Computed values

Sc2TeSe2 [Immm] by r²SCAN+rVV10 => formation energy per atom -1.76 eV atom⁻¹
hafnium iron silicide (Hf3Fe2Si3) [Cmcm] by LDA => formation energy per atom -0.83 eV atom⁻¹
ilmenite-type manganese metastannate by r2SCAN => formation energy per atom -1.87 eV atom⁻¹
potassium zirconium telluride (K2ZrTe3) [P21/c] by r2SCAN => formation energy per atom -1.23 eV atom⁻¹
barium nickel fluoride (BaNiF4) [Cmc21] by r²SCAN+U => formation energy per atom -3.27 eV atom⁻¹
InSiSe3 [P-31m] by vdW-DF3-opt2 => formation energy per atom -0.47 eV atom⁻¹
ordered W0.875Mo0.125S2 [P-6m2] by HSE06+D3 => formation energy per atom -0.92 eV atom⁻¹
Ga7AlAs8 [F-43m] by r²SCAN+rVV10 => formation energy per atom -0.46 eV atom⁻¹